DFT results

monoclinic Sc6GeTe2Se3 (space group C2/m) was studied in r²SCAN, where its real part of the dielectric function at 633 nm equals 4.3 and its imaginary part of the relative permittivity at 633 nm equals 7.5.
monoclinic HfPtLi4O6 (space group C2) was studied in r²SCAN + spin-orbit coupling, where its spin splitting of the valence band equals 46 meV and its conduction-band spin splitting equals 18 meV.
tetragonal LiNaS (space group P4/nmm) was studied in r²SCAN + spin-orbit coupling, where its spin splitting of the valence band equals 0.00 meV, its spin-splitting parameter α of the valence band equals 0.00 eV Å, its conduction-band spin splitting equals 0.00 meV and its CB spin-splitting coefficient α equals 0.00 eV Å.
Within r²SCAN+rVV10, C10H12F8 (space group P21/c) is found to have a volume of 8.5 A^3/atom.
Within r²SCAN+rVV10, orthorhombic GaLa2Sb (space group Cmcm) is found to have a N(EF) with SOC of 0.46 per eV per atom.
monoclinic In2ZnY2 (space group C2/m) was studied in r²SCAN, where its average Y Bader charge equals 1.55 e, its average Zn Bader charge equals -0.67 e and its average In Bader charge equals -1.21 e.
Within r²SCAN+rVV10, tetragonal CuK2IBr6 (space group I4/mmm) is found to have an energy separation between the two highest valence bands of 1.07 eV.
Within r²SCAN, orthorhombic Ga3GdCaO7 (space group Cmm2) is found to have an average Ca Bader charge of 1.66 e, an average Gd Bader charge of 2.24 e, an average Ga Bader charge of 1.88 e and an average O Bader charge of -1.36 e.